With r²SCAN+rVV10, we obtain for CaBi2Se4 in R-3m a hydrogenic donor binding energy of 5.0 meV, an a_B* of a hydrogen-like donor of 49.9 Å and a total (electronic + ionic) dielectric constant ε_0 for screening of a point charge of 29.6.
With DFT-r2SCAN, we obtain for a neutral vacancy on the oxygen sublattice (V_{O}) in Sr2RuNbO6 in P21/c (in the oxygen-rich limit) a formation energy E_f of 4.83 eV.
Calculations on FeGa in R-3m with DFT-r2SCAN yield a ρ_calc of 7.85 g/cm^3, an energy relative to the most stable decomposition products of 12 meV/atom, a cohesive energy of 3.86 eV/atom and a Fermi-level density of states of 0.48 per eV per atom.
With DFT-r2SCAN, we obtain for SmPd2Ge2 in I4/mmm a ρ_calc of 9.10 g/cm^3, an energy relative to the most stable decomposition products of -41 meV/atom and a Fermi-level density of states of 0.48 per eV per atom.